{"formula": "AgCo", "sg": "P-6m2", "xc": "RPBE", "net magnetic moment μ [μ_B/atom]": 0.9}
{"formula": "Ni6FePt", "sg": "Fm-3m", "xc": "PBE", "net magnetic moment μ [μ_B/atom]": 0.9}
{"formula": "FeNi3", "case": "(111) thin film, about 8 Å thick, with Pd for the outermost Ni", "xc": "PBE", "net magnetic moment μ [μ_B/atom]": 1.1}
{"formula": "ThCr2Si2-type Co2SrP2", "xc": "WC", "net magnetic moment μ [μ_B/atom]": 0.1}
{"formula": "Ce2TeI2", "sg": "R-3m", "case": "two-dimensional structure, 1 layer", "xc": "LDA (VWN)", "net magnetic moment μ [μ_B/atom]": 0.5}
{"formula": "C40 CrSi2(0001) slab", "sg": "P6_222", "case": "4.2 Å film", "xc": "LAK", "net magnetic moment μ [μ_B/atom]": 0.7}
{"formula": "CoZrH3(100) slab", "sg": "Cmcm", "case": "5.3 Å film", "xc": "r2SCAN+rVV10", "net magnetic moment μ [μ_B/atom]": 0.2}
{"formula": "Ni2Ta", "case": "(110) thin film, about 11 Å thick, with Fe for the outermost Ni", "xc": "r2SCAN", "net magnetic moment μ [μ_B/atom]": 0.5}
{"formula": "BiCoMnSb3", "sg": "Pm", "xc": "PBEsol", "net magnetic moment μ [μ_B/atom]": 0.4}
{"formula": "ZnMnCl4", "case": "two-dimensional structure", "xc": "r2SCAN", "net magnetic moment μ [μ_B/atom]": 0.8}
{"formula": "hexagonal FeSe(11-20) slab", "case": "7.7 Å film", "xc": "PBE", "net magnetic moment μ [μ_B/atom]": 1.8}
{"formula": "hexagonal Ce2O3", "xc": "r2SCAN", "net magnetic moment μ [μ_B/atom]": 0.4}